Calculated properties

Q: What does PBE give for ZrV2H2 in I-4?
A: The net spin moment is 0.00 Bohr magnetons per atom.